Ba$_{3}$C in P6$_{3}$/mcm, hexagonal, biaxial ε$_{∥}$ = +1%, (0001) plane; RPBE; D(E) averaged from about 0.2 eV below to about 0.2 eV above E$_{F}$ 0.717 states/eV per atom; E$_{strain}$ 1.051 meV atom⁻¹; half-trace of the in-plane stress tensor (compression negative) 0.342 GPa
HfO$_{4}$Ti in Pmn2$_{1}$, orthorhombic; vdW-DF-C09; calculated band-gap energy 2.06 eV; vs measured: HfO4Ti (orthorhombic, Pbcn): optical gap 3.42 eV (film, annealed, indirect allowed transition, XPS Hf:Ti 0.38:0.62, optical absorption)